{"formula": "hydroxylated (101) face of α-cristobalite SiO2 with 4.9 OH nm⁻² present as single silanols", "case": "band of the antisymmetric Si-O stretch of O bonded to two Si (one mode per cell) at the reacting site after the step O-SiH2I* + H2O → O-SiH2(OH)* + HI (earlier: SiH2I2 binds at O-H and loses I as HI), cell covering 1.6 square nanometres", "xc": "DFT (PBEsol)", "remark": "the product may have lower forms", "mean bond distance of the stretching bonds [Å]": 1.620}
{"formula": "H/Si(001)-(2×1) (fully covered apart from the reacting sites)", "case": "band of the Ge-H stretch of GeH bonded to Ge and two Si (one mode per cell) at the reacting site after the step SnH4(g) → SnH3* + H* (at the two atoms of one dimer (bare Ge and bare Ge)), cell covering 2.4 square nanometres", "xc": "rev-vdW-DF2", "remark": "the product may have lower forms", "mean bond distance of the stretching bonds [Å]": 1.554}